KCeCl<sub>3</sub> [#62]; r2SCAN+U (remark: not an altermagnet); spin polarisation of the current along its most favourable direction 0.00 %; largest altermagnetic band splitting 0.00 eV; average altermagnetic spin splitting 0.000 eV
TaMoO<sub>4</sub> [#109]; r2SCAN+U (remark: not an altermagnet); spin polarisation of the current along its most favourable direction 0.00 %; largest altermagnetic band splitting 0.00 eV; average altermagnetic spin splitting 0.000 eV
Tb<sub>2</sub>FeCoC<sub>2</sub> [#132]; r2SCAN meta-GGA; spin polarisation of the current along its most favourable direction 0.00 %; largest altermagnetic band splitting 0.00 eV; average altermagnetic spin splitting 0.000 eV; E(lowest non-altermagnetic order) − E(lowest altermagnetic order) -18.7 meV per magnetic atom
TiV<sub>2</sub>O<sub>6</sub> [#43]; r2SCAN+U (remark: not an altermagnet); spin polarisation of the current along its most favourable direction 0.00 %; largest altermagnetic band splitting 0.00 eV; average altermagnetic spin splitting 0.000 eV
MnFeF<sub>6</sub> [#14]; r2SCAN+U; spin polarisation of the current along its most favourable direction 0.00 %; largest altermagnetic band splitting 0.00 eV; average altermagnetic spin splitting 0.000 eV; E(lowest non-altermagnetic order) − E(lowest altermagnetic order) -13.9 meV per magnetic atom
CuMgNi<sub>2</sub>O<sub>4</sub> [#139]; r2SCAN+U (remark: not an altermagnet); spin polarisation of the current along its most favourable direction 0.00 %; largest altermagnetic band splitting 0.00 eV; average altermagnetic spin splitting 0.000 eV
NdCrO<sub>4</sub> [#141]; r2SCAN+U; spin polarisation of the current along its most favourable direction 0.00 %; largest altermagnetic band splitting 0.00 eV; average altermagnetic spin splitting 0.000 eV
Cr<sub>3</sub>Nb<sub>2</sub>WO<sub>12</sub> [#109]; r2SCAN+U; spin polarisation of the current along its most favourable direction 0.00 %; largest altermagnetic band splitting 0.00 eV; average altermagnetic spin splitting 0.000 eV; E(lowest non-altermagnetic order) − E(lowest altermagnetic order) -8.4 meV per magnetic atom
Sc<sub>2</sub>CrMoN<sub>4</sub> [#1]; r2SCAN meta-GGA (remark: not an altermagnet); spin polarisation of the current along its most favourable direction 0.00 %; largest altermagnetic band splitting 0.00 eV; average altermagnetic spin splitting 0.000 eV
Mn<sub>4</sub>Fe<sub>4</sub>F<sub>25</sub> [#1]; r2SCAN+U; spin polarisation of the current along its most favourable direction 0.00 %; largest altermagnetic band splitting 0.00 eV; average altermagnetic spin splitting 0.000 eV
FeGeO<sub>3</sub>(OH) [#9]; r2SCAN meta-GGA (remark: not an altermagnet); spin polarisation of the current along its most favourable direction 0.00 %; largest altermagnetic band splitting 0.00 eV; average altermagnetic spin splitting 0.000 eV
CaCrO<sub>3</sub> [#127]; r2SCAN+U; spin polarisation of the current along its most favourable direction 0.00 %; largest altermagnetic band splitting 0.00 eV; average altermagnetic spin splitting 0.000 eV; E(lowest non-altermagnetic order) − E(lowest altermagnetic order) -67.1 meV per magnetic atom